Calculated properties

Task: estimate the r2SCAN+rVV10 result for a shorted capacitor of polar (Pca21) Hf0.5Zr0.5O2 (111) between Ir(111) electrodes (6 cation planes thick, ordered alloy, fcc Ir strained to fit the film, abrupt single-domain model, polarization counted from cubic fluorite, with 1/2 O removed and 1/2 F added for each outermost cation at its top interface, polarized toward the top interface, at the interface that the polarization points toward) (remark: not checked against measurements).
Answer: distance from the film's outermost cations to the electrode's first plane 2.66 Å, buckling of the electrode's first plane 0.20 Å, Bader charge of the nearer half of the electrode -3.07 e/nm², mean Bader charge of the film's outermost F -0.81 e, mean Bader charge of the film's outermost O -1.22 e and greatest height of the film's F beyond its outermost cations 0.11 Å

Task: estimate the r2SCAN+rVV10 result for the short-circuited TaN(111)/wz-Al0.86B0.14N(0001)/TaN(111) heterostructure with each electrode terminated by its N plane (8 cation planes thick, ordered alloy with zigzag chains of the rarer cation, rock-salt TaN strained to fit the film, single domain, at the interface that the polarization points toward) (remark: not checked against measurements; an electrode reconstructed; an interface reacted).
Answer: distance from the film's outermost cations to the electrode's first plane 1.87 Å, buckling of the electrode's first plane 0.13 Å, Bader charge of the nearer half of the electrode -6.61 e/nm², mean Bader charge of the film's outermost N -2.34 e and greatest height of the film's N beyond its outermost cations -0.52 Å

Q: What does r2SCAN+rVV10 give for ferroelectric orthorhombic (Pca2_1) Hf0.5Zr0.5O2(001) sandwiched between RuAl(110) electrodes under short-circuit conditions (8 cation planes thick, ordered alloy, CsCl-type RuAl strained to fit the film, abrupt single-domain model, polarization counted from cubic fluorite, with 1/2 F added for each outermost cation at its top interface, polarized toward the top interface, at the interface that the polarization points toward) (remark: not checked against measurements)?
A: The distance from the film's outermost cations to the electrode's first plane is 2.64 Å, the buckling of the electrode's first plane is 0.37 Å, the Bader charge of the nearer half of the electrode is 1.94 e/nm², the mean Bader charge of the film's outermost F is -0.80 e, the mean Bader charge of the film's outermost O is -1.37 e and the greatest height of the film's F beyond its outermost cations is 0.03 Å.

Q: What does r2SCAN+rVV10 give for (111)-oriented polar orthorhombic Hf0.5Zr0.5O2 (space group Pca2_1) between short-circuited (0001)-oriented ruthenium electrodes (6 cation planes thick, ordered alloy, hcp Ru strained to fit the film, abrupt single-domain model, polarization counted from cubic fluorite, with Mo in place of all the outermost cations and 1 O added for each outermost cation at its top interface, polarized away from the top interface, at the interface that the polarization points away from) (remark: not checked against measurements; the film reconstructed here)?
A: The distance from the film's outermost cations to the electrode's first plane is 3.56 Å, the buckling of the electrode's first plane is 0.25 Å, the Bader charge of the nearer half of the electrode is 5.45 e/nm², the mean Bader charge of the film's outermost O is -0.90 e and the greatest height of the film's O beyond its outermost cations is 2.51 Å.

Q: What does r2SCAN+rVV10 give for a polar Pca2_1 Hf0.5Zr0.5O2(001) slab between the Ti faces of two TiN(111) electrodes shorted together (8 cation planes thick, ordered alloy, rock-salt TiN strained to fit the film, abrupt single-domain model, polarization counted from cubic fluorite, with La in place of all the outermost cations and 1/2 O removed for each outermost cation at its top interface, polarized toward the top interface, at the interface that the polarization points toward) (remark: not checked against measurements; the film reconstructed here)?
A: The distance from the film's outermost cations to the electrode's first plane is 2.97 Å, the buckling of the electrode's first plane is 0.14 Å, the Bader charge of the nearer half of the electrode is 1.02 e/nm², the mean Bader charge of the film's outermost O is -1.45 e and the greatest height of the film's O beyond its outermost cations is 1.72 Å.

Q: What does r2SCAN+rVV10 give for (001)-oriented polar orthorhombic Hf0.5Zr0.5O2 (space group Pca2_1) between short-circuited (110)-oriented molybdenum electrodes (8 cation planes thick, ordered alloy, bcc Mo strained to fit the film, abrupt single-domain model, polarization counted from cubic fluorite, with V in place of all the outermost cations and 1/2 O added for each outermost cation at its top interface, polarized away from the top interface, at the interface that the polarization points away from) (remark: not checked against measurements; the film reconstructed here)?
A: The distance from the film's outermost cations to the electrode's first plane is 2.72 Å, the buckling of the electrode's first plane is 0.24 Å, the Bader charge of the nearer half of the electrode is 6.82 e/nm², the mean Bader charge of the film's outermost O is -1.11 e and the greatest height of the film's O beyond its outermost cations is 1.55 Å.

Task: estimate the r2SCAN+rVV10 result for a short-circuited bottom SrRuO3(001) (SrO-terminated) / tetragonal P4mm BaTiO3(001) / top Pt(001) capacitor (17 cation planes thick, ending in TiO2, cubic perovskite SrRuO3 and fcc Pt strained to fit the film, abrupt single-domain model, polarized away from the top interface, at the interface that the polarization points away from) (remark: not checked against measurements).
Answer: distance from the film's outermost cations to the electrode's first plane 2.16 Å, buckling of the electrode's first plane 0.00 Å, Bader charge of the nearer half of the electrode 0.39 e/nm², mean Bader charge of the film's outermost O -1.14 e and greatest height of the film's O beyond its outermost cations 0.05 Å